First-principles data

We ran r²SCAN on orthorhombic Ca3SrSi4 [Pmm2] and found that its E_form is -0.58 eV per atom.

We ran r²SCAN on rhombohedral RuThH6 [R-3m] and found that its E_form is -0.47 eV per atom.

We ran r²SCAN on orthorhombic CdLiCsP2O7 [Pmc21] and found that its E_form is -2.35 eV per atom.

We ran r²SCAN on Ba2Ag7In12 [P-6] and found that its E_form is -0.22 eV per atom.

We ran r²SCAN+rVV10 on monoclinic Sm2LaCs3S6 [C2/m] and found that its E_form is -2.17 eV per atom.

When cubic SnFeMnNb [F-43m] is calculated with r²SCAN, the E_form is 0.00 eV per atom.

When triclinic C26H24Cl2CoN4O8 [P-1] is calculated with r²SCAN+rVV10, the E_form is -0.33 eV per atom.

When SrCu2Al3 [Cmcm] is calculated with r²SCAN, the E_form is -0.34 eV per atom.

We ran r²SCAN+rVV10 on monoclinic BiYTl2S4 [P2/m] and found that its E_form is -1.12 eV per atom.

When orthorhombic Zn3PdBa4 [Pmm2] is calculated with r²SCAN, the E_form is -0.29 eV per atom.

We ran r²SCAN on rhombohedral Au4Ca3 [R-3] and found that its E_form is -0.82 eV per atom.

When tetragonal SrBeO4H4 [I41/acd] is calculated with r²SCAN, the E_form is -1.91 eV per atom.

When monoclinic SnKI2Br [P21/m] is calculated with r²SCAN+rVV10, the E_form is -1.06 eV per atom.

We ran r²SCAN on monoclinic Cr3Ba8N8 [C2/m] and found that its E_form is -0.84 eV per atom.

When orthorhombic NbTl2LiS4 [Fddd] is calculated with r²SCAN+rVV10, the E_form is -0.92 eV per atom.

When monoclinic YCaBa2Se4 [P2/m] is calculated with r²SCAN+rVV10, the E_form is -2.27 eV per atom.

We ran r²SCAN on tetragonal Al8Fe4Ho [I4/mmm] and found that its E_form is -0.38 eV per atom.

We ran r²SCAN on tetragonal GaZn3Sr [I4mm] and found that its E_form is -0.33 eV per atom.

When orthorhombic Ga6Fe6Ca [Immm] is calculated with r²SCAN, the E_form is -0.20 eV per atom.

We ran r²SCAN+U on orthorhombic MnSbO6P [Pbcn] and found that its E_form is -2.08 eV per atom.

When Ti2MnCo9 [R3m] is calculated with r²SCAN, the E_form is -0.05 eV per atom.

When monoclinic Re6CsS8Br3 [P21/c] is calculated with r²SCAN, the E_form is -0.84 eV per atom.

When monoclinic TiU2Tl3Se6 [C2/m] is calculated with r²SCAN+rVV10, the E_form is -1.12 eV per atom.

When tetragonal FeCaGe [P4/nmm] is calculated with r²SCAN, the E_form is -0.41 eV per atom.

We ran r²SCAN on tetragonal Pd4Ca [I4/m] and found that its E_form is -0.40 eV per atom.

We ran r²SCAN on monoclinic AlInCa2F8 [P2/m] and found that its E_form is -3.61 eV per atom.

When monoclinic Ac2TlRb3O6 [C2/m] is calculated with r²SCAN, the E_form is -2.16 eV per atom.

We ran r²SCAN on Ba2NiPt4Ge3 [P-4m2] and found that its E_form is -0.68 eV per atom.

We ran r²SCAN+rVV10 on tetragonal Cu2IBr [I-42d] and found that its E_form is -0.23 eV per atom.

When tetragonal Pd5MnS [P4/mmm] is calculated with r²SCAN, the E_form is -0.36 eV per atom.

We ran r²SCAN on tetragonal ZnMoHf2 [P4/mmm] and found that its E_form is -0.20 eV per atom.

We ran r²SCAN on hexagonal Tb5Si3C [P63/mcm] and found that its E_form is -0.71 eV per atom.